According to HSE06 (relaxed in HSE06) + transition-state theory with r2SCAN prefactors, amorphous indium gallium zinc oxide (In:Ga:Zn = 1:3:2 in atomic ratio) with interstitial hydrogen (mean over sites) (remark: a learned potential made the glass; not checked against measurements) has a log₁₀ Γ (Γ in s⁻¹), minimum-barrier O-to-O proton hop, charge +1, T = 100 °C of 4.2 and a log₁₀ Γ (Γ in s⁻¹), minimum-barrier O-to-O proton hop, charge +1, T = 250 °C of 6.6. At the HSE06 + transition-state theory with r2SCAN prefactors level, interstitial N2 in amorphous Ga-Zn-O (Ga:Zn = 1:5) (mean over sites beside voids) (remark: a learned potential made the glass; not checked against measurements; a lower hop is often missed; one hop doesn't show how mobile it is) shows a log10 rate of the lowest-barrier N2 diffusion hop, in s⁻¹, charge state 0, T = 100 °C of -7.6, a log10 rate of the lowest-barrier N2 diffusion hop, in s⁻¹, charge state 0, T = 250 °C of -1.7 and a log10 rate of the lowest-barrier N2 diffusion hop, in s⁻¹, charge state 0, T = 400 °C of 1.5. At the r2SCAN + transition-state theory level, an H-occupied O vacancy in amorphous In-Ga oxide with In:Ga = 1:1 (mean over sites) (remark: a learned potential made the glass; not checked against measurements; in r2SCAN it would probably ionise first at some sites) shows a log10 of the jump rate in Hz at 100 °C, lowest-barrier H hop between metal neighbours, charge state +1 of -6.8 and a log10 of the jump rate in Hz at 250 °C, lowest-barrier H hop between metal neighbours, charge state +1 of -1.0. According to DD-PBE0 + transition-state theory with r2SCAN prefactors, substitutional hydrogen on an oxygen site, H_O, in amorphous indium gallium tin oxide (In:Ga:Sn = 4:1:1) (mean over sites) (remark: a learned potential made the glass; not checked against measurements; in r2SCAN it would probably ionise first at some sites) has a log10 of the jump rate in Hz at 100 °C, lowest-barrier H hop between metal neighbours, charge state +1 of -11.6, a log10 of the jump rate in Hz at 250 °C, lowest-barrier H hop between metal neighbours, charge state +1 of -4.5 and a log10 of the jump rate in Hz at 400 °C, lowest-barrier H hop between metal neighbours, charge state +1 of -0.6.